DFT results

Crystal; Symmetry; Case; Theory; Remark; Result
monoclinic ZrO2; P2_1/c, #14; O-site S, charge -1, spin 1/2, on the O site with 3 Zr at a mean 2.09 Å, about C1 symmetry, nucleus: O with 4 Zr at 2.15 to 2.28 Å, 2.15 Å from the atom with the most spin; HSE; -; "isotropic ¹⁷O hyperfine coupling a 1.71 MHz; axial ¹⁷O hyperfine coupling b (A∥ = a + 2b) -5.87 MHz; quadrupole coupling eQVzz/h of ¹⁷O -0.37 MHz; field-gradient asymmetry η 0.18; net spin on the atom (in its Voronoi cell) 0.066 electrons; net p spin on the atom (in its PAW sphere) 0.012 electrons"
α-Al2O3; R-3c; Mg on Al's site next to Y on Al's site, charge +2, spin 3/2, about C1 symmetry, nucleus: O with 3 Al at 1.89 to 2.14 Å, with the most spin; r2SCAN on HSE06 geometries; in a test radical the isotropic part was over 25% off the all-electron value; "isotropic ¹⁷O hyperfine coupling a -28.4 MHz; axial ¹⁷O hyperfine coupling b (A∥ = a + 2b) -33.0 MHz"
monoclinic HfO2; P2_1/c, #14; Hf-site Si complexed with Hf-site Nb, charge -2, spin 1/2, about C1 symmetry, nucleus: O with 1 Si at 1.70 Å and 2 Hf at 2.11 to 2.15 Å, 4.55 Å from the atom with the most spin; r2SCAN on HSE06 geometries; "may be spin-contaminated; in a test radical the isotropic part was over 25% off the all-electron value"; "isotropic ¹⁷O hyperfine coupling a 30.8 MHz; axial ¹⁷O hyperfine coupling b (A∥ = a + 2b) 7.57 MHz"
hafnium zirconium oxide (HfZrO4); Pc, #7; missing O atom complexed with Hf-site W, polar orthorhombic phase, Hf and Zr in alternate (001) planes, charge +3, spin 1/2, on the O site with 2 Hf and 2 Zr at a mean 2.19 Å, about C1 symmetry, nucleus: O with 1 W at 1.81 Å, 1 Hf at 2.38 Å and 1 Zr at 2.40 Å, 1.81 Å from the atom with the most spin; DD-PBE0 on HSE06 geometries; -; "isotropic ¹⁷O hyperfine coupling a 3.47 MHz; axial ¹⁷O hyperfine coupling b (A∥ = a + 2b) -2.14 MHz; net spin on the atom (in its Voronoi cell) -0.008 electrons"
HfSiO4; I41/amd; Co on Hf's site, charge 0, spin 5/2, about Cs symmetry, nucleus: O with 1 Si at 1.64 Å, 1 Co at 2.12 Å and 1 Hf at 2.22 Å, 2.12 Å from the atom with the most spin; PBEsol on HSE06 geometries; -; "isotropic ¹⁷O hyperfine coupling a -14.0 MHz; axial ¹⁷O hyperfine coupling b (A∥ = a + 2b) -2.34 MHz; quadrupole coupling eQVzz/h of ¹⁷O 3.08 MHz; net spin on the atom (in its Voronoi cell) 0.128 electrons"
beta-Ga2O3; -; interstitial O complexed with Ga-site Sn, charge 0, spin 1/2, on the Ga site with 6 O at a mean 2.00 Å, about C1 symmetry, nucleus: O with 3 Ga at 1.84 to 1.93 Å, 2.15 Å from the atom with the most spin; HSE; this charge is never the stable one; "isotropic ¹⁷O hyperfine coupling a -56.8 MHz; axial ¹⁷O hyperfine coupling b (A∥ = a + 2b) -29.5 MHz; quadrupole coupling eQVzz/h of ¹⁷O 4.02 MHz; field-gradient asymmetry η 0.37; net spin on the atom (in its Voronoi cell) 0.164 electrons; net s spin on the atom (in its PAW sphere) 0.008 electrons"
alpha-quartz SiO2; P3_221, #154; Si-site Ir, charge -2, spin 1/2, about C1 symmetry, nucleus: O with 1 Si at 1.58 Å and 1 Ir at 1.99 Å, 1.99 Å from the atom with the most spin; HSE; -; "isotropic ¹⁷O hyperfine coupling a 2.19 MHz; axial ¹⁷O hyperfine coupling b (A∥ = a + 2b) -13.5 MHz; quadrupole coupling eQVzz/h of ¹⁷O 5.09 MHz; field-gradient asymmetry η 0.57; net spin on the atom (in its Voronoi cell) 0.078 electrons; net p spin on the atom (in its PAW sphere) 0.051 electrons"
rock-salt MgO; -; missing Mg atom complexed with Mg-site Na, charge 0, spin 3/2, about Cs symmetry, nucleus: O with 5 Mg at 2.13 to 2.22 Å, 2.9 Å from the atom with the most spin; r2SCAN on HSE06 geometries; in a test radical the isotropic part was over 25% off the all-electron value; "isotropic ¹⁷O hyperfine coupling a -24.8 MHz; axial ¹⁷O hyperfine coupling b (A∥ = a + 2b) -29.3 MHz"
α-quartz GeO2; -; Ge-site P complexed with Ge-site Hf, charge 0, spin 1/2, about C1 symmetry, nucleus: O with 2 Ge at 1.73 to 1.79 Å, 1.79 Å from the atom with the most spin, the higher in isotropic coupling's size of 2 such; DD-PBE0 on HSE06 geometries; this charge is never the stable one; "isotropic ¹⁷O hyperfine coupling a -128 MHz; axial ¹⁷O hyperfine coupling b (A∥ = a + 2b) -11.4 MHz; quadrupole coupling eQVzz/h of ¹⁷O -7.87 MHz; net spin on the atom (in its Voronoi cell) 0.079 electrons"